Computed values

Task: estimate the r2SCAN result for interfacial O interstitial, NiSi(101) on Si(111) (1.95×10¹⁴ per cm²) (remark: another sort of site lies lower; an idealized interface; this method failed its lab check).
Answer: solute segregation energy ΔE_seg referenced to a bulk-like site in Si -0.60 eV, interface segregation energy with respect to a bulk-like site in NiSi -3.19 eV, solute partitioning energy from silicon into NiSi 2.59 eV and n-type SBH modulation by the interfacial dopant, relative to the undoped contact -0.01 eV

Q: What does HSE06 give for Sc_Ga at the InAs/GaSb(001) interface (1.33×10¹⁴ per cm²)?
A: The interface segregation energy with respect to a bulk-like site in GaSb is -0.07 eV and the change in the band discontinuities ΔE_v and ΔE_c (InAs minus GaSb) is -0.03 eV.

Task: estimate the r2SCAN result for C in place of Si at the interface of WSi2(110) on Si(001) (0.56×10¹⁴ per cm²) (remark: another sort of site lies lower; an idealized interface; this method failed its lab check).
Answer: solute segregation energy ΔE_seg referenced to a bulk-like site in Si -0.74 eV, interface segregation energy with respect to a bulk-like site in WSi2 -2.97 eV and n-type SBH modulation by the interfacial dopant, relative to the undoped contact -0.01 eV

Task: estimate the r2SCAN result for N in place of As at the interface of Al(001) on GaAs(001), ending in As (1.56×10¹⁴ per cm²) (remark: an idealized interface; this method failed its lab check on Si and Ge).
Answer: interface segregation energy with respect to a bulk-like site in GaAs -0.76 eV and n-type SBH modulation by the interfacial dopant, relative to the undoped contact -0.13 eV

Q: What does r2SCAN give for O-for-As substitution at the TiN/In0.5Ga0.5As interface, TiN(001) ∥ In0.5Ga0.5As(001) (0.72×10¹⁴ per cm²) (remark: an idealized interface; this method failed its lab check on Si and Ge)?
A: The interface segregation energy with respect to a bulk-like site in In0.5Ga0.5As is -1.68 eV.

Q: What does HSE06 give for Mo substituting for Ni at the NiGe(001)/Ge(001) interface (1.03×10¹⁴ per cm²) (remark: the contact is strongly strained; an idealized interface; the same calculation in r2SCAN failed its lab check)?
A: The interface segregation energy with respect to a bulk-like site in NiGe is -0.74 eV.

Q: What does r2SCAN give for Ge in place of Al or Ga at the interface of Al0.5Ga0.5As on GaAs(001) (1.56×10¹⁴ per cm²)?
A: The interface segregation energy with respect to a bulk-like site in GaAs is -0.04 eV, the interface segregation energy with respect to a bulk-like site in Al0.5Ga0.5As is 0.02 eV and the partition energy E_part (in Al0.5Ga0.5As − in GaAs) is -0.06 eV.

Q: What does r2SCAN give for Zn-for-Ga substitution at the NiAl/GaAs interface, NiAl(001) ∥ GaAs(001) (0.78×10¹⁴ per cm²) (remark: a nearly equal site gives another shift; the reference site may not be converged; an idealized interface; this method failed its lab check on Si and Ge)?
A: The interface segregation energy with respect to a bulk-like site in GaAs is -0.45 eV.